## AlN, S–vacancy complex (S(N)–V(Al)), charge +1, spin 3/2, about Cs symmetry, nucleus: Al with 4 N at 1.88 to 1.90 Å, 1.9 Å from the atom with the most spin, mean of 2 alike
r2SCAN on HSE06 geometries results
remark: the ground state is unsure
e²qQ/h of ²⁷Al: 4.26 MHz
spin-up minus spin-down electron count in the atom's Voronoi cell: 0.001 electrons

## alpha-Al2O3, Co replacing Al (Co(Al)), charge -1, spin 3/2, about C3 symmetry, nucleus: Al with 6 O at 1.83 to 2.02 Å, 2.78 Å from the atom with the most spin, mean of 3 alike
DD-PBE0 on HSE06 geometries results
e²qQ/h of ²⁷Al: 1.89 MHz
spin-up minus spin-down electron count in the atom's Voronoi cell: -0.001 electrons